First-principles data

| Compound | System | Theory | Remark | Result |
|---|---|---|---|---|
| V_O defect in amorphous In-Ga-Zn oxide, In/Ga/Zn = 1/3/2 | 168-atom sample no. 1 | HISS + transition-state theory with r2SCAN prefactors | a learned potential made the glass; not checked against measurements; corrected for the glass's own relaxation | log₁₀(D / cm² s⁻¹) at 100 °C for EF = E_CBM, including trapping at q = 0 -28.3; log₁₀(D / cm² s⁻¹) at 200 °C for EF = E_CBM, including trapping at q = 0 -22.5; log₁₀(D / cm² s⁻¹) at 300 °C for EF = E_CBM, including trapping at q = 0 -18.8; log₁₀(D / cm² s⁻¹) at 400 °C for EF = E_CBM, including trapping at q = 0 -16.2 |
| amorphous Al2O3 with 7.2 OH per nm² | reaction Mo(cht)(CO)3 → Mo(cht)(CO)2* + CO (Mo(cht)(CO)3 = tricarbonyl(cycloheptatriene)molybdenum) at a full inhibitor layer of ethanol (bound by EtOH + OH* → C2H5O* + H2O; 5.4 per nm²), 1.11 nm² cell, gas at 10 Pa | transition-state theory on rev-vdW-DF2//r2SCAN+rVV10 | not checked against measurements; from a constrained structure, not a true saddle; one patch of a glass that a learned potential made; the final products' energy is unknown; the slab has a lower form; with estimated vibrations | log₁₀ of the net reaction rate per surface site (s⁻¹) at 150 °C, side reactions ignored -63.0; log₁₀ of the net reaction rate per surface site (s⁻¹) at 250 °C, side reactions ignored -51.4; log₁₀ of the net reaction rate per surface site (s⁻¹) at 350 °C, side reactions ignored -43.5 |
| tetragonal (P4mm) KNbO3(001) sandwiched between short-circuited Ag(001) electrodes | 17 cation planes thick, ending in KO, fcc Ag strained to fit the film, abrupt single-domain model, at the interface that the polarization points toward | r2SCAN+rVV10 | not checked against measurements | surface density of contacts between the film's O and the electrode's Ag 6.3 per nm²; shortest distance from a film oxygen atom to an electrode silver atom 2.32 Å; mean interfacial bond length between film O and electrode Ag 2.32 Å; surface density of contacts between the film's K and the electrode's Ag 31.7 per nm²; shortest distance from a film potassium atom to an electrode silver atom 2.95 Å; mean interfacial bond length between film K and electrode Ag 3.57 Å |
| amorphous phase of In-Ga-Zn-O with 1:3:6 cation stoichiometry | Ga atom (neighbours O at 1.78, 1.85, 1.89 and 1.89 Å; nearest metal Zn at 3.06 Å; 3.43 Å from the defect) at an O vacancy holding one H (charge 0; as H on metal; the missing O was bonded to 2 Ga and 2 Zn; nearest metals Zn at 1.8 Å, Zn at 2.2 Å, Ga at 2.7 Å, Ga at 3.1 Å and Ga at 3.4 Å) | LAK on r2SCAN geometries | not checked against measurements; a learned potential made the glass; the isotropic part lacks core polarization; this form is never the stable one in HSE06 | a_iso for ⁶⁹Ga 44.0 MHz; smallest-magnitude principal component of the ⁶⁹Ga HFC tensor 41.7 MHz; principal value of A(⁶⁹Ga) with the second-largest magnitude 42.2 MHz; principal ⁶⁹Ga hyperfine coupling constant of largest magnitude 48.1 MHz |